Computed values

- BaPtAgIn (R3m): r²SCAN nearest neighbours (Pt–In) 2.74 Å, nearest neighbours (Ag–In) 2.84 Å, nearest neighbours (Ba–Pt) 3.28 Å
- CsTaTeO6 (P312): r²SCAN nearest neighbours (Te–O) 1.94 Å, nearest neighbours (Ta–O) 2.00 Å, nearest neighbours (Cs–O) 3.09 Å
- PbMnIrO6 (P-31c): r2SCAN+U calculated least direct gap 0.17 eV, calculated band gap with spin-orbit coupling 0.00 eV
- BaMgSiS4 (P2_1/m): HSE06 calculated least direct gap 3.60 eV, calculated band gap with spin-orbit coupling 3.53 eV